## AgGaSSe (R3m, #160)
vdW-DF-cx results
DOS near EF (about ±0.2 eV): 0.492 states/eV per atom

## Sr2Zn2GeSn (P-6m2, #187)
HISS results
DOS near EF (about ±0.2 eV): 0.161 states/eV per atom

## CaAu2AlS4 (I-42m, #121)
PBEsol results
DOS near EF (about ±0.2 eV): 0.261 states/eV per atom

## Y2HfTi3Ir4 (C222)
OFR2 results
DOS near EF (about ±0.2 eV): 0.985 states/eV per atom

## RhPdZnAl (P4mm, #99), at 6 GPa
N12 results
DOS near EF (about ±0.2 eV): 0.331 states/eV per atom
avg. Fermi velocity vF: 5.733 10⁵ m/s

## AgCu7 (P4/mmm, #123)
AM05 results
DOS near EF (about ±0.2 eV): 0.293 states/eV per atom

## Cr2Mn (Cmcm, #63), -0.8% biaxial strain in the (010) plane
WC results
DOS near EF (about ±0.2 eV): 1.230 states/eV per atom

## ZrIr2SSe5 (Cm, #8)
rVV10 results
DOS near EF (about ±0.2 eV): 0.520 states/eV per atom

## MoCu3 (P4/mmm, #123)
LDA results
DOS near EF (about ±0.2 eV): 0.485 states/eV per atom
avg. Fermi velocity vF: 5.507 10⁵ m/s

## Fe2CoGe (P4/mmm, #123), -1% biaxial strain in the (100) plane
PBEsol results
DOS near EF (about ±0.2 eV): 0.894 states/eV per atom
avg. Fermi velocity vF: 1.845 10⁵ m/s
spin polarisation of the electronic states near the Fermi level: -60.46 %
max. atomic spin moment ms: 2.295 Bohr magnetons
energy relative to the unstrained structure: 0.907 meV atom⁻¹
average in-plane stress (σxx + σyy)/2 (tensile > 0): -1.195 GPa

## Zr3HfN2 (Amm2, #38)
MS-PBEl results
DOS near EF (about ±0.2 eV): 0.457 states/eV per atom

## YAu3B2 (P6/mmm, #191)
PBEsol results
DOS near EF (about ±0.2 eV): 0.536 states/eV per atom
Voigt–Reuss–Hill shear modulus: 52.29 GPa
VRH Young's modulus: 141.9 GPa
elastic constant C11: 214.7 GPa
elastic constant C12: 132.3 GPa
elastic constant C13: 138.8 GPa

## ZnP2 (P63/mmc, #194)
optB88-vdW results
remark: doubtful
DOS near EF (about ±0.2 eV): 0.373 states/eV per atom

## Ge2TeSe6 (C2/m, #12), on the lattice of Sn2TeSe6
OFR2 results
DOS near EF (about ±0.2 eV): 0.116 states/eV per atom

## TiNbSi (P4/nmm)
optB88-vdW results
DOS near EF (about ±0.2 eV): 0.636 states/eV per atom

## LuScZnIn (I4/mmm, #139)
optB88-vdW results
DOS near EF (about ±0.2 eV): 0.738 states/eV per atom

## Mg2TiCd (P4/mmm, #123)
rSCAN results
remark: not the ground state
DOS near EF (about ±0.2 eV): 0.498 states/eV per atom
avg. Fermi velocity vF: 4.777 10⁵ m/s
spin polarisation of the electronic states near the Fermi level: -11.86 %
max. atomic spin moment ms: 1.373 Bohr magnetons

## Ti6PdPt (Pm-3, #200), +2.25% biaxial strain in the (110) plane
WC results
DOS near EF (about ±0.2 eV): 1.315 states/eV per atom

## Nb4V2Mo3 (P-3m1, #164)
optB86b-vdW results
DOS near EF (about ±0.2 eV): 0.987 states/eV per atom

## NiAs-type SnCu (P63/mmc), +3% shear strain between [0001] and [11-20]
r2SCAN+SOC results
DOS near EF (about ±0.2 eV): 0.318 states/eV per atom
avg. Fermi velocity vF: 11.60 10⁵ m/s
energy relative to the unstrained structure: 2.811 meV atom⁻¹
shear stress τ: 1.611 GPa

## Zr2AlSi2 (Immm, #71)
WC results
DOS near EF (about ±0.2 eV): 0.448 states/eV per atom

## YRuSi (P4/nmm)
r2SCAN results
DOS near EF (about ±0.2 eV): 0.590 states/eV per atom
orientationally averaged unscreened plasma frequency: 3.447 eV
basal-plane Drude plasma energy ħω_p: 3.443 eV
c-axis Drude plasma frequency: 3.454 eV
direction-averaged ρλ: 16.40 10⁻¹⁶ Ω m²
basal-plane resistivity scaling figure of merit (ρ0λ): 16.08 10⁻¹⁶ Ω m²

## Rh3Cu2In (P4/mmm, #123)
PBEsol results
DOS near EF (about ±0.2 eV): 1.190 states/eV per atom
spin polarisation of the electronic states near the Fermi level: -20.71 %
Voigt–Reuss–Hill shear modulus: 67.03 GPa
VRH Young's modulus: 181.0 GPa
elastic constant C11: 230.6 GPa
elastic constant C12: 189.1 GPa

## TaCo2B2 (I4/mmm), -0.75% biaxial strain in the (110) plane
revTPSS results
DOS near EF (about ±0.2 eV): 0.526 states/eV per atom